First-principles data

When orthorhombic ScHf2N3 (Immm, #71) is calculated with GGA-PBEsol, the computed electronic band gap is 0.00 eV.

When LiNbWO6 (P1) is calculated with r²SCANh, the computed electronic band gap is 4.95 eV.

We ran HSE on tetragonal CsMg5Ge2Sb (P42/mnm, #136) and found that its computed electronic band gap is 0.22 eV.

We ran HSE on triclinic Cs2Sn5Si3B16N16F24 (P1, #1) and found that its computed electronic band gap is 5.21 eV.

When tetragonal Ag2BeSiS4 (I-4, #82) is calculated with r²SCAN, the computed electronic band gap is 2.70 eV.

When KSrNbWO6 (Pmmm) is calculated with optB86b-vdW, the computed electronic band gap is 0.00 eV.

When triclinic CuScGaF7 (P-1, #2) is calculated with HSE, the computed electronic band gap is 3.90 eV.

We ran HSE on rhombohedral Be2AlNbO6 (R-3, #148) and found that its computed electronic band gap is 4.76 eV.

When orthorhombic Cs3CdGaTe4 (P212121, #19) is calculated with HSE, the computed electronic band gap is 2.69 eV.

We ran r²SCAN+rVV10 on hexagonal TlBiSb (P-6m2, #187) and found that its computed electronic band gap is 0.00 eV.

When rhombohedral Mg2SnBi4 (R3m, #160) is calculated with r²SCAN, the computed electronic band gap is 0.00 eV.

We ran HSE on Ag2CuAsSe4 (I-42m) and found that its computed electronic band gap is 0.39 eV.